Calculated properties

rev-vdW-DF2 gives SnPbSe2 [Pmc21] (remark: doubtful: the cell and its end members may not have kept one structure) an energy of mixing from SnSe and PbSe in the Pnma structure of 16.61 meV/atom.